Formula	System	Functional	Remark	F 1s binding energy (referenced to the vacuum level of the adsorbate-free surface, calibrated to one measured line) [eV]
bare hexagonal La2O3(0001)	F atom (bonded to 4 La of the surface) of reacted MoF6 (split into F5MoO (with O from the slab, on La) and F (on La)), coverage 0.83 per nm²	HSE06 ΔSCF on r2SCAN+rVV10 geometries	its lab check passed, but had no case like this; other products may be lower; a little less sure, as it converged slowly	689.19